DFT results

1. a-In-Ga-O (cation ratio In:Ga = 2:1), In atom (bonded to 5 O; to 6 O without the defect; 2.68 Å from the defect) at an O vacancy (charge +2; the missing O was bonded to 4 In; nearest metals In at 2.1 Å, In at 2.2 Å, In at 2.4 Å, In at 2.7 Å and In at 3.2 Å): HSE06 on r²SCAN geometries (remark: such values missed their lab check, which had only other elements; a learned potential made the glass; the sign means little, as η is near 1) C_Q (e²qQ/h) of ¹¹⁵In -225 MHz